Simulation summary

orthorhombic Sn1 Zr2 (space group Pnma, #62), (103) slab
functional: DFT-r2SCAN
work function: 3.78 eV

Co4Ge (space group R-3m), (01-18) surface
functional: DFT-r2SCAN
work function: 4.78 eV